Calculated properties

## Cd4 Hg1 Se2 Te3 (Imm2, #44), +1% biaxial strain in the (100) plane, other dimensions held
r2SCAN meta-GGA results
ΔE vs. the undeformed cell: 1.942 meV/atom
avg. in-plane stress (+ = tension): 0.957 GPa

## Co4 Mn1 Ni3 (P-4m2, #115), -1.6% biaxial strain in the (100) plane
MEAM (force field) results
ΔE vs. the undeformed cell: 4.556 meV/atom
avg. in-plane stress (+ = tension): -4.197 GPa

## Co2 Ni1 Ru1 Si8 (R3m, #160), -3% uniaxial strain along [0001]
GFN1-xTB (tight binding) results
ΔE vs. the undeformed cell: 4.198 meV/atom
uniaxial tensile stress (negative in compression): -3.071 GPa

## P, ultrathin sheet, +1.6% biaxial strain in its plane
vdW-DF-C09 results
ΔE vs. the undeformed cell: 4.922 meV/atom
average in-plane stress (tensile positive): 1.313 N/m